Computed values

DFT-HSE06 run on tetragonal Cd4S3Se (P-4m2, no. 115), In_Cd center (next to 2 S and 2 Se), site fraction 1/16 finished: calculated largest gap near EF = 1.636 eV, calculated occupied-unoccupied gap = 0.000 eV
GW (G₀W₀@r²SCAN) run on monoclinic Ga2Al2AsSb3 (C2, no. 5) finished: calculated largest gap near EF = 1.368 eV, calculated occupied-unoccupied gap = 1.368 eV
DFT-r2SCAN run on rhombohedral NaCeSe2 (R-3m, no. 166), V_Na^0 center, 28-atom host supercell finished: calculated largest gap near EF = 1.276 eV, calculated occupied-unoccupied gap = 0.000 eV
DFT-r2SCAN run on defect wurtzite HC2N3, V_H^0 center, 48-atom host supercell finished: calculated largest gap near EF = 3.555 eV, calculated occupied-unoccupied gap = 1.205 eV